r²SCAN gives AlNaPt₃ (P6/mmm) a density of states within about 0.2 eV of the Fermi level of 0.315 states/eV per atom. rev-vdW-DF2 gives InB3N2P2 (P3m1) a density of states within about 0.2 eV of the Fermi level of 0.199 states/eV per atom.